Computed values

- gas-phase ion-pair formation e⁻ + AsMe3 → AsMe2⁺ + CH3⁻ + e⁻: CCSD(T)//ωB97X-D3(BJ) (remark: not checked against measurements) thermodynamic threshold (T = 0 K) 10.55 eV
- reaction Se(SH)<sub>2</sub>(g) + e⁻ → Se(SH)⁺(g) + SH(g) + 2e⁻: PBE0-D3(BJ)//ωB97X-D3(BJ) (remark: not checked against measurements; a ground state's spin is unsure) thermodynamic threshold (T = 0 K) 11.24 eV
- electron-attachment-induced cleavage of vapor-phase CHF<sub>2</sub>CHF into neutral CHF<sub>2</sub>CF and the atomic hydrogen anion, parent molecule: 1,2,2-trifluoroethyl radical: ωB97M-V//ωB97X-D3(BJ) (remark: not checked against measurements) thermodynamic threshold (T = 0 K) 3.24 eV
- gas-phase dissociative ionization e⁻ + MgCl(OtBu) → Mg(OtBu)⁺ (rearranged) + Cl + 2 e⁻: B2GP-PLYP-D3(BJ)//ωB97X-D3(BJ) (remark: not checked against measurements) thermodynamic threshold (T = 0 K) 11.85 eV
- gas-phase ion-pair formation e⁻ + InH2Et → InHEt⁺ + H⁻ + e⁻: r²SCAN-D4//ωB97X-D3(BJ) (remark: not checked against measurements) thermodynamic threshold (T = 0 K) 8.42 eV
- gas-phase DEA reaction RhFCl + e⁻ → RhCl⁻ + F: r²SCAN-D4//ωB97X-D3(BJ) (remark: not checked against measurements) thermodynamic threshold (T = 0 K) 2.58 eV
- reaction IrBr(CO)<sub>3</sub>(g) + e⁻ → IrBr(CO)<sub>2</sub>⁺(g) + CO(g) + 2e⁻: ωB97M-V//ωB97X-D3(BJ) (remark: not checked against measurements) thermodynamic threshold (T = 0 K) 10.65 eV
- gas-phase dissociative electron attachment e⁻ + Hmmp → CH3OCH2C(CH3)2⁻ (as loosely held pieces) + OH, parent molecule: 1-methoxy-2-methyl-2-propanol: PBE0-D3(BJ)//ωB97X-D3(BJ) (remark: not checked against measurements) thermodynamic threshold (T = 0 K) 3.01 eV
- gas-phase dissociative ionization e⁻ + Se(OH)(OiPr) → Se(OiPr) + OH⁺ + 2 e⁻: ωB97M-V//ωB97X-D3(BJ) (remark: not checked against measurements) thermodynamic threshold (T = 0 K) 15.80 eV
- the gas-phase ion-pair formation e⁻ + Rh(OMe)2 → Rh(OMe)⁺ (rearranged) + OCH3⁻ + e⁻: CCSD(T)//ωB97X-D3(BJ) (remark: not checked against measurements) thermodynamic threshold (T = 0 K) 8.70 eV
- the gas-phase dissociative electron attachment e⁻ + SiH(OMe)3 → SiH(OMe)2 + OCH3⁻: CCSD(T)//ωB97X-D3(BJ) (remark: not checked against measurements) thermodynamic threshold (T = 0 K) 3.76 eV
- the gas-phase dissociative electron attachment e⁻ + SnCl3(OMe) → SnCl3 + OCH3⁻: B2GP-PLYP-D3(BJ)//ωB97X-D3(BJ) (remark: not checked against measurements) thermodynamic threshold (T = 0 K) 1.57 eV
- gas-phase dissociative ionization e⁻ + PH2(OtBu) → PH(OtBu)⁺ + H + 2 e⁻: r²SCAN-D4//ωB97X-D3(BJ) (remark: not checked against measurements) thermodynamic threshold (T = 0 K) 10.58 eV
- gas-phase dissociative electron attachment e⁻ + TiCpH → TiH⁻ + Cp: PBE0-D3(BJ)//ωB97X-D3(BJ) (remark: not checked against measurements) thermodynamic threshold (T = 0 K) 3.70 eV
- Br⁻ + WCl<sub>3</sub>Br⁺ ion-pair channel of gas-phase WCl<sub>3</sub>Br<sub>2</sub> under electron impact: r²SCAN-D4//ωB97X-D3(BJ) (remark: not checked against measurements) thermodynamic threshold (T = 0 K) 6.82 eV
- gas-phase dissociative ionization e⁻ + WOF4(OMe2) → WOF3(OMe2)⁺ + F + 2 e⁻: B2GP-PLYP-D3(BJ)//ωB97X-D3(BJ) (remark: not checked against measurements) thermodynamic threshold (T = 0 K) 12.42 eV